trigonal Cd$_3$Mg$_3$S$_5$Se (space group P3m1, No. 156) / HSE06@PBE / computed smallest direct gap 2.532 eV
monoclinic O$_{12}$TeW$_3$ (space group Cm, No. 8), P = 5 GPa / r2SCAN meta-GGA / computed smallest direct gap 1.788 eV
monoclinic CdSeTe$_2$Zn$_2$ (space group Cm, No. 8), (010) biaxial strain, ε$_∥$ = +2.4%, ε$_⊥$ = 0 / vdW-DF2 / computed smallest direct gap 0.311 eV
hexagonal GST-147 (space group P-3m1, No. 164), (0001) in-plane biaxial strain of +2% / PBE0@PBE (remark: doubtful: the step to a band edge, which was taken from another method's bands, may not hold here) / computed smallest direct gap 0.626 eV
tetragonal ZrSiO$_4$ (zirconium silicate) (space group I4$_1$md, No. 109) / HSE06@PBE / computed smallest direct gap 5.091 eV
Cs2SnI6 (space group Fm-3m) / HSE06@PBE / computed smallest direct gap 0.965 eV
monoclinic Cd$_6$S$_3$Se$_2$Te (space group Cm, No. 8), uniaxially strained by +0.8% along [010] / DFT (PBEsol) / computed smallest direct gap 0.393 eV
cubic KLaO$_6$Ti$_2$ (space group Fm-3m, No. 225) / GW (G₀W₀@PBE) / computed smallest direct gap 3.151 eV